compound, symmetry, case, method, remark, formation energy from the elements [eV per atom]
SnPt2S4Se2, #156, -, HSE06, doubtful: it includes the strain energy of another functional's geometry, -0.40
NbCo6Ti5, #65, -, PET-OMat-S (machine-learned potential), -, -0.33
LiAuH2, #166, -, r2SCAN+D3(BJ), doubtful: it includes the strain energy of another functional's geometry, -0.28
Pt3Ge, #194, -, r2SCAN+rVV10, -, -0.11
TiNb4Mo5, #123, -, HSE06, doubtful: it includes the strain energy of another functional's geometry, -0.11
Mg2CoAs2O8, P-1, -, r2SCAN, doubtful: it includes the strain energy of another functional's geometry, -1.94
C20H14N2O2, #2, -, r2SCAN+D3(BJ), doubtful: it includes the strain energy of another functional's geometry, -0.13
TiCo2CuAlGa, Pmm2, Pmm2 order with 0% unlike pairs, mBEEF, doubtful: it includes the strain energy of another functional's geometry, -0.39
La2TaNbO8, #5, -, SCAN, doubtful: it includes the strain energy of another functional's geometry, -3.49
HfPt2Ni, #139, -, PET-OMat-S (machine-learned potential), -, -0.89
Cu3AgZn, #15, -, HSE06, -, -0.01
B2Se3, P3121, -, MACE-MPA-0+D3(BJ) (machine-learned potential), -, 0.10
Ni2CuIn2, #164, -, SCAN, doubtful: it includes the strain energy of another functional's geometry, -0.06
WV2Ge2Si4, #12, -, r2SCAN, -, -0.22
Pb2Te2Se, #63, -, PBEsol, -, -0.25
CuNiPt2, #2, -, PBEsol, -, -0.07
IrCu2Al4, #65, -, RPA@r2SCAN, -, -0.49
BaCu2Si, #194, -, PBEsol, -, -0.29
WHf4C5, #160, -, r2SCAN, -, -0.38
MoFe2Pt, I-4m2, -, RPA@PBEsol, doubtful: it includes the strain energy of another functional's geometry, -0.09
RhAg2Cu2Al5, #8, -, PBEsol, -, -0.31
Pb2OSe, P4/nmm, -, SevenNet-0 (machine-learned potential), -, -0.68
Mg2LuAu2Ga2, #166, -, vdW-DF-cx, doubtful: it includes the strain energy of another functional's geometry, -0.52
GaIn4AsP4, #160, -, rMS-RPBEl, doubtful: it includes the strain energy of another functional's geometry, -0.23
AlB3N3As, Pm, -, LDA, doubtful: it includes the strain energy of another functional's geometry, -0.73
Ba2Au2HfS5, #12, -, HSE06, -, -1.41
La5SeP4, #166, -, AM05, doubtful: it includes the strain energy of another functional's geometry, -1.66
V3Pt, #221, -, LDA, -, -0.24
MgHg5S6, C222, -, PET-MAD-S 1.6 (machine-learned potential), -, -0.46
Sn3Cl2Br4, P-3m1, -, r2SCAN+rVV10, -, -1.03
IrRu8, I4/mmm, -, optB88-vdW, doubtful: it includes the strain energy of another functional's geometry, 0.08
Co2Pt3Ni2, I4mm, -, r2SCAN, doubtful: it includes the strain energy of another functional's geometry, -0.07